Task: estimate the r2SCAN meta-GGA result for Co2ZrHf in Cmcm.
Answer: intraband plasma frequency 4.53 eV, rms band velocity at the Fermi level 5.34 ×10⁵ m/s, resistivity–mean free path product (ρλ) 13.3 ×10⁻¹⁶ Ω m², minimum plasma frequency 4.42 eV, ωp,max 4.66 eV and electrical resistivity times electron mean free path (ρ·λ) for transport along the best axis 12.6 ×10⁻¹⁶ Ω m²